Calculated properties

ordered Cs0.5Na0.5Sn0.5Si2.5As2P (#11)
functional: DFT (r2SCAN)
ρ: 3.28 g/cm^3
cohesive energy of the solid: 3.61 eV/atom

Ca2ScAlO5 (Pnma), (120) surface
functional: DFT (r2SCAN)
surface energy γ: 1.54 J/m²

lead selenate (#15)
functional: r2SCAN+rVV10
STH binding energy: 0.20 eV
ε_STH − ε_VBM: 1.48 eV

ScTiRh2SbTe (#115), H at an interstitial site
functional: the study of a defect (r2SCAN, against HSE06's band edges)
formation energy of the defect with the Fermi level at mid-gap, under growth conditions that favour it: 1.74 eV

CdIn3GeN5 (#20)
functional: DFT (r2SCAN)
ρ: 6.84 g/cm^3
energy relative to competing phases: 23 meV atom⁻¹
cohesive energy of the solid: 3.69 eV/atom

In2Sn4Te (P-3m1), (0001) surface
functional: DFT (r2SCAN)
surface energy γ: 0.06 J/m²

cadmium diphosphide (#33)
functional: DFT (r2SCAN)
E_f: -0.20 eV/atom

tricobalt tetraselenide (#164)
functional: r2SCAN+rVV10
ρ: 7.15 g/cm^3
energy relative to competing phases: 81 meV atom⁻¹
cohesive energy of the solid: 3.95 eV/atom
D(EF): 0.27 per eV per atom
experiment: Co3Se4 (bornhardtite, Fd-3m): density 6.17 g/cm³

LiTlBa2Mg4W2O8(PO4)4 (#146)
functional: G₀W₀@r2SCAN
theoretical electronic energy gap Eg in the G0W0 approximation: 4.70 eV

ZrTiBi (#139)
functional: r2SCAN+rVV10
maximum on-site magnetic moment: 0.82 Bohr magnetons
μ_0M_s: 0.00 T
magnitude of the spin polarization at the Fermi level: 0.00 %
energy change from FM to the most stable non-FM ordering: -17.2 meV per magnetic atom

Cu4CdFeIn2Te8 (#81), (102)-oriented surface, slab: large
functional: DFT (r2SCAN)
hydrogen adsorption energy calculated with the r²SCAN functional: 0.21 eV
r²SCAN adsorption energy of CO: -0.79 eV
r²SCAN adsorption energy difference ΔE_H − ΔE_CO: 1.00 eV

Cs2PdAuI5 (P4/mmm), (100) surface
functional: DFT (r2SCAN)
remark: perhaps lowered by a distortion
surface energy γ: 0.08 J/m²

Ho2MgGeO6 (Pca21)
functional: hybrid DFT (HSE06)
ρ: 7.07 g/cm^3
energy relative to competing phases: 43 meV atom⁻¹

Ac2TiO5 (#62)
functional: hybrid DFT (HSE06)
theoretical minimum direct band gap: 4.87 eV
bandgap calculated with spin–orbit coupling (SOC): 4.65 eV

ZnBeS2 (#122)
functional: r2SCAN+rVV10
mean atomic volume: 16.6 Å3/atom

Hf3TaMo4C8 (#194), compare: mixture
functional: RPBE
V_RPBE: 11.29 Å3/atom
E_form (GGA-RPBE): -0.420 eV/atom

Ba4CuScHf2O9Se (#129)
functional: DFT (r2SCAN)
magnetic moment: 0.00 Bohr magnetons per atom

scandium monocarbide (#62)
functional: DFT (r2SCAN)
E_f: -0.59 eV/atom

Ba16Ru3O20 (#71)
functional: DFT (r2SCAN)
theoretical bandgap: 0.00 eV

Zn25Be2S26 (Imm2), (010) surface
functional: DFT (r2SCAN)
surface energy γ: 0.51 J/m²

Ru7IrO16 (#71)
functional: DFT (r2SCAN)
mean atomic volume: 10.5 Å3/atom

Hg3CdS4 (I-42m)
functional: r2SCANh
theoretical bandgap: 0.74 eV

ordered NaAlSiTeSe2.5S0.5 (#1)
functional: hybrid DFT (HSE06)
theoretical bandgap: 2.65 eV

Mg4Zn7O11 (#166)
functional: DFT (r2SCAN)
mean atomic volume: 9.6 Å3/atom

LiLu2Te4 (#166)
functional: DFT (r2SCAN)
magnetic moment: 0.00 Bohr magnetons per atom

RhPdAuIn2 (#10), (001)-oriented surface
functional: RPBE
RPBE adsorption energy of H: 0.16 eV

luzonite-type In0.75Ga0.25As (#215), (210)-oriented surface
functional: r2SCAN+rVV10
surface energy γ: 0.87 J/m²

Ga15BiSb16 (#217)
functional: r2SCAN+rVV10
mean atomic volume: 29.5 Å3/atom

GeSiS3 (#14), (100)-oriented surface
functional: band alignment in G0W0 (on r2SCAN's bands)
G0W0 ionization potential of the most stable surface: 6.94 eV
EA (G0W0): 3.63 eV

CaPb2MgO6 (#146), neutral Pb vacancy
functional: DFT (r2SCAN)
vacancy-induced change in total magnetic moment: 0.00 Bohr magnetons

ordered CdTe0.75Se0.25 (#31)
functional: hybrid DFT (HSE06)
theoretical bandgap: 1.50 eV

scheelite-type calcium molybdate, ion: H, by: interstitial, directions: 1
functional: r2SCAN+U (on a learned potential's structures, which DFT didn't relax again where its forces were small, with any size correction from that potential's own relaxations)
diffusion barrier of interstitial hydrogen along the most favourable path: 0.44 eV